DFT-HSE06 predicts that Si on Y's site in amorphous Y2O3 (mean over sites) (remark: this method failed its lab check; a learned potential made the glass; only 1 of 5 sites gave a value) has a defect U_eff, charge state 0 of -1.39 eV.

DFT-HSE06 gives a substitutional Ge impurity at the Si site in a-Hf18.18Si18.18N18.18O45.45 (at.%) (average over sites) (remark: this method failed its lab check in oxides; a learned potential made the glass) a defect U_eff, charge state -1 of -1.32 eV.

DFT-HSE06 gives a substitutional Ta impurity at the Hf site in a-La18.18Hf18.18O63.64 (at.%) (average over sites) (remark: this method failed its lab check; a learned potential made the glass) a defect U_eff, charge state 0 of 0.10 eV.

DFT-HSE06 predicts that Si on O's site in amorphous Zr2Al2O7 (mean over sites) (remark: this method failed its lab check; a learned potential made the glass) has a defect U_eff, charge state +1 of -0.84 eV and a defect U_eff, charge state -1 of -0.32 eV.